With SOGGA11, we obtain for monoclinic ordered Y2Si0.5Ge1.5O7 (Pm) (remark: doubtful: it includes the strain energy of another functional's geometry) an energy of mixing ΔE_mix (reference states: Y2Si2O7 and Y2Ge2O7, both in space group P21/m) of 2.159 meV atom⁻¹.